Simulation summary

According to HISS, the v_Si-Al_Si associate in diamond cubic silicon in Fd-3m, #227 (net magnetization 2 μB (q = -1), 1 μB (q = -2)) (remark: the spin is unsure; it has rearranged away from the named sites; other motions may carry the capture; the carrier moves to other atoms on the way, and a lower barrier may exist; one vibration describes it poorly; such barriers missed their lab check, and real ones can be far lower) has a Marcus barrier height for hole trapping at the defect with charge -2 of 0.95 eV.
At the HSE level, the v_Si-v_O associate in low quartz (silica) (total spin moment of 0 μB in the 0 charge state and 1 μB in the -1 charge state, with a metastable structure in the -1 charge state) (remark: a lower electronic state was found; the carrier changes its orbital on the way; one vibration describes it poorly; such barriers missed their lab check, and real ones can be far lower) shows a Marcus barrier for electron capture in charge state 0 of 0.01 eV, a classical hole capture barrier at charge -1 from the configuration coordinate diagram of 0.17 eV and a Marcus barrier height for hole trapping at the defect with charge -1 of 0.00 eV.
According to HSE, a vacancy of Hf in monoclinic HfO2 in P21/c (net spin 1 μB at charge -3 and 0 μB at charge -4) (remark: one charge is never the lowest (negative U); the carrier changes its orbital on the way; the host also self-traps holes; such barriers missed their lab check, and real ones can be far lower) has a Marcus barrier height for hole trapping at the defect with charge -4 of 0.04 eV.